DFT results

Task: estimate the DFT (r2SCAN) result for Na_Ga in GaAs (gallium arsenide) (net charge -2 e).
Answer: mean Bader charge on 4 As atoms at 2.6 Å from the defect centre -0.79 e and mean Bader charge on 11 Ga atoms at 4.0 Å from the defect centre 0.66 e